Calculated properties

With MACE-MPA-0 (machine-learned potential), we obtain for AuNi₂Zn (I-4m2) a bulk modulus K of 150 GPa.
With DFT (PBEsol), we obtain for LuAlTa₂O₈ (Cmmm) a bulk modulus K of 202 GPa.